Computed values

At the r2SCAN level, cubic VCoSb [F-43m, No. 216] shows an atomic volume of 16.4 Å3/atom.